First-principles data

Sc<sub>3</sub>NbO (Pm-3m) / r2SCAN / net magnetic moment μ: 0.21 μ_B/atom
Ba<sub>4</sub>CaCu<sub>2</sub>V<sub>4</sub>F<sub>28</sub> (C2) / r²SCAN+U / net magnetic moment μ: 0.10 μ_B/atom
V<sub>2</sub>RhPd<sub>2</sub>Pt (Pmc2<sub>1</sub>) / r2SCAN / net magnetic moment μ: 0.00 μ_B/atom
WCrB<sub>2</sub> (I-4m2) / r2SCAN / net magnetic moment μ: 0.00 μ_B/atom
YMg<sub>14</sub>Fe (Amm2) / r2SCAN / net magnetic moment μ: 0.15 μ_B/atom
cubic inverse Heusler Mn<sub>2</sub>RhGa / r2SCAN / net magnetic moment μ: 0.17 μ_B/atom
Ba<sub>2</sub>MnZrTe<sub>5</sub> (Cmc2<sub>1</sub>) / r²SCAN+rVV10 / net magnetic moment μ: 0.00 μ_B/atom
Co4Nb2O9 (P-3c1) / r²SCAN+U / net magnetic moment μ: 0.00 μ_B/atom
CrHfTe<sub>4</sub> (P2/m) / r²SCAN+rVV10 / net magnetic moment μ: 0.44 μ_B/atom
NiV(BO<sub>3</sub>)<sub>2</sub> (P-1) / r²SCAN+U / net magnetic moment μ: 0.00 μ_B/atom
SrCaMn<sub>2</sub>O<sub>6</sub> (Cmmm) / r²SCAN+U / net magnetic moment μ: 0.00 μ_B/atom
Co<sub>2</sub>NiZn<sub>8</sub> (Immm) / r2SCAN / net magnetic moment μ: 0.00 μ_B/atom
TiNiPt3 (C2/m) / r2SCAN / net magnetic moment μ: 0.15 μ_B/atom
FePd<sub>3</sub>Pt<sub>4</sub> (C2/m) / r2SCAN / net magnetic moment μ: 0.74 μ_B/atom
Ba<sub>2</sub>CrS<sub>4</sub> (Pnma) / r²SCAN+rVV10 / net magnetic moment μ: 0.29 μ_B/atom
Ba<sub>3</sub>Cr<sub>2</sub>SbO<sub>9</sub> (Ama2) / r²SCAN+U / net magnetic moment μ: 0.33 μ_B/atom
CuMg<sub>4</sub>O<sub>5</sub> (I4/mmm) / r²SCAN+U / net magnetic moment μ: 0.10 μ_B/atom
K<sub>2</sub>ReI<sub>6</sub> (P2<sub>1</sub>/c) / r²SCAN+rVV10 / net magnetic moment μ: 0.00 μ_B/atom
K6Co2O5 (P42/mnm) / r²SCAN+U / net magnetic moment μ: 0.00 μ_B/atom
VPd<sub>6</sub>Pt<sub>2</sub> (Fmmm) / r2SCAN / net magnetic moment μ: 0.00 μ_B/atom
NaBa<sub>3</sub>RuIrO<sub>9</sub> (P6<sub>3</sub>mc) / r2SCAN / net magnetic moment μ: 0.00 μ_B/atom
NpTaO<sub>4</sub> (P2/c) / r²SCAN+U / net magnetic moment μ: 0.00 μ_B/atom
Co<sub>2</sub>Mn<sub>3</sub>Cr<sub>3</sub>O<sub>16</sub> (Cm) / r²SCAN+U / net magnetic moment μ: 0.54 μ_B/atom
RbCu2MnCl8 (P-1) / r²SCAN+U+rVV10 / net magnetic moment μ: 0.00 μ_B/atom